Calculations on gaseous VCl3(OEt) (name: trichloro(ethoxo)vanadium) with ωB97X-D3(BJ) yield a θ$_{max}$(Cl–V–O) of 117 °.